Computed values

gas-phase abstraction reaction of Pt(CH3)2(CO)2 with OH to give Pt(CH2)(CH3)(CO)2 and H2O by transition-state theory with Eckart tunneling on PBE0-D3(BJ)//ωB97X-D3(BJ) (remark: not checked against measurements; overstated, as the saddle lies below the reactants) → log10 of the high-pressure-limit rate constant (cm³ molecule⁻¹ s⁻¹) at 100 °C -10.9, log10 of the high-pressure-limit rate constant (cm³ molecule⁻¹ s⁻¹) at 200 °C -11.2, log10 of the high-pressure-limit rate constant (cm³ molecule⁻¹ s⁻¹) at 300 °C -11.4, log10 of the high-pressure-limit rate constant (cm³ molecule⁻¹ s⁻¹) at 400 °C -11.5